NaBa$_2$Ta$_3$O$_9$ (space group #164), substitutional N impurity at the O site (NO) (4-fold site), 1/18 substitution by r²SCAN → a-axis lattice constant 5.720 Å, lattice parameter c 7.029 Å, ⟨d$_{NN}$⟩ (dopant site, 2-fold coordination) 1.944 Å, volumetric strain based on volume per atom 0.289 %
TiMo$_4$S$_8$Se$_2$, neutral Ti antisite on the Mo site (TiMo) (site 2 of 4) in a sheet, periodic cell with 30 atoms by HSE06 → theoretical max. energy gap near E$_F$ 0.938 eV, theoretical electronic gap between occupied and empty levels 0.121 eV
Cs$_2$N$_3$Br(100) (space group #127), d$_{slab}$ = 9.4 Å by HSEsol → CBM depth below vacuum 0.93 eV
Nb4VC5 (space group C2/m), (110) surface, 5.9 Å film by PBEsol → DOS near E$_F$ (about ±0.2 eV) 0.539 states/eV per atom
In$_2$Al$_4$N$_3$P$_3$ (space group #1), substitutional Cd impurity at the In site (CdIn) (site 1 of 2), 1/4 substitution by r²SCAN → substitution energy 0.15 eV
calcium ferrate(IV) (space group #62), (100) surface plane, d$_{slab}$ = 5.3 Å by HSE06 → CBM depth below vacuum 5.32 eV
Co$_2$AuCuSn$_4$(10$\bar{1}$0) (space group #164), d$_{slab}$ = 10.5 Å by PBEsol → work function Φ 4.34 eV
Au$_3$Cu$_2$Ge (space group #123) by PBEsol → formation enthalpy 0.00 eV per atom
disilicon carbide (space group #119), substitutional Ga impurity at the Si site (GaSi) (next to 4 C), 1/20 substitution by r²SCAN → DOS near E$_F$ (about ±0.4 eV) 0.137 states/eV per atom
Y$_2$Pd$_2$Ga$_3$ (space group #12), neutral Pd vacancy defect (VPd), periodic cell with 28 atoms by MS-B86bl → DOS near E$_F$ (about ±0.4 eV) 0.580 states/eV per atom
Ag$_3$Al (space group #15), neutral Ag vacancy defect (VAg) (next to 9 Ag and 3 Al), periodic cell with 32 atoms by N12 → DOS near E$_F$ (about ±0.4 eV) 0.300 states/eV per atom
AsP$_2$S$_6$ (space group #162) by RPA@r2SCAN → formation energy referenced to the P$\bar{3}$m1 phases of AsS$_2$ and PS$_2$ -12.41 meV per atom